First-principles data

the gas-phase dissociative ionization e⁻ + GaMe2(GeH3) → GaMe(GeH3) + CH3⁺ + 2 e⁻ by PBE0-D3(BJ)//ωB97X-D3(BJ) (remark: not checked against measurements) → thermochemical threshold at 0 K 13.03 eV